With LAK on r2SCAN geometries, we obtain for an O atom (bonded to 2 In and 1 Ga at 1.85 to 2.12 Å) in non-crystalline In–Ga–Zn oxide with [In]:[Ga]:[Zn] = 3:2:1 (quenched, defect-free, sample ID 2) (remark: such values missed their lab check; a learned potential made the glass) a quadrupole coupling C_Q of ¹⁷O of 3.94 MHz.

Calculations on the etch step *RuO2 + *F → RuO2F(g) (the Ru is an adatom, and takes F from the terrace) on Ru(0001) with a terrace F density of 1.0 per nm² (periodic surface cell, 1.01 nm² in area) with rev-vdW-DF2//r2SCAN+rVV10 (remark: not checked against measurements; the open-shell product is less sure) yield a reaction energy (to the separated products) of 4.37 eV and a desorption energy of the gaseous product of 4.65 eV.

Calculations on cyclo[CH(SiI2)CHCHCHCH] adsorbed on Ni/Si-terminated NiSi(010) (axes b < a < c) with RPBE//rev-vdW-DF2 (remark: the same calculation in rev-vdW-DF2 missed its lab check; a bond is so stretched that an adsorbate may be little more than its pieces) yield a formation energy (against HI(g), SiH4(g), CH4(g) and H2(g)) of 4.20 eV.

Calculations on polar orthorhombic (Pca21) ZrO₂ with Ta on 12.5% of the cation sites and N on 6.25% of the anion sites (fully relaxed at zero stress, one Zr₂₈Ta₄O₆₀N₄ special quasirandom structure, uniform switching path that exchanges the polar and spacer layers) with r2SCAN+rVV10 (remark: not checked against measurements) yield an energy of the reversed state relative to the start, with the dopants left in place of 31.8 meV per formula unit and a spontaneous polarization (half the charge switched along c) of 55.4 μC/cm².

Calculations on a H-on-Si substitution (H_Si) in C40 moly disilicide with HSE06 (remark: this charge state isn't settled) yield a distance from the H atom to its nearest neighbour, Mo (charge -3) of 1.88 Å and a displacement of the H atom from the lattice site (charge -3) of 1.11 Å.

With rev-vdW-DF2, we obtain for CO adsorbed on Mo(110) precovered with 10.7 O per nm² (1.12 nm² cell) (remark: this method missed its lab check on clean surfaces; the layer has a lower arrangement that the search missed) an adsorption energy (negative if bound) of -1.65 eV and a change in adsorption energy from the clean surface (positive if weaker) of 0.33 eV.

With r2SCAN+rVV10, we obtain for Ce-doped o-ZrO₂ (Pca2₁) at 12.5% of the cation sites, with the dopants layered in successive adjacent cation planes perpendicular to b (fully relaxed Zr₂₈Ce₄O₆₄ supercell) a mean Born effective charge of Ce of 5.53 e, a mean Born effective charge of Zr of 5.44 e and a mean Born effective charge of O of -2.73 e.

Calculations on MnP-type molybdenum monoarsenide (geometry optimized at the r²SCAN level, axis convention b < a < c) with PBEsol + Boltzmann transport with a constant relaxation time (remark: the same calculation in r2SCAN missed its lab check on Hall coefficients for a constant mean free path) yield an ordinary weak-field Hall coefficient at 295 K (negative if electron-like) (field along a) of -1.29 ×10⁻¹⁰ m³/C, an ordinary weak-field Hall coefficient at 295 K (negative if electron-like) (field along b) of -3.96 ×10⁻¹⁰ m³/C, an ordinary weak-field Hall coefficient at 295 K (negative if electron-like) (field along c) of 3.16 ×10⁻¹⁰ m³/C and an ordinary weak-field Hall coefficient at 295 K (negative if electron-like) (averaged over directions) of -0.696 ×10⁻¹⁰ m³/C.